Simulation summary

gas-phase oxidative addition IrCp + H2 → IrH2Cp by CCSD(T)//ωB97X-D3(BJ) (remark: the same calculation in ωB97M-V missed its lab check on activation energies; a lower saddle may exist; strong spin-orbit coupling is left out; its basis overbinds saddles with such heavy atoms, so the barrier is probably too low) → activation enthalpy ΔH‡ at 298 K for the triplet pathway from isolated reactants 0.5 kJ mol⁻¹